Within r2SCAN, As_{Si} (site 2 of 4) in Ba2Mg3Si4 (#2) (1 out of 16) is found to have a lattice parameter along the a axis of 4.591 Å, a unit-cell parameter b of 6.574 Å, a c lattice constant of 15.64 Å, an average distance from the dopant site to its 5 nearest neighbors of 2.780 Å and a relative variation of the volume per atom of 1.121 %.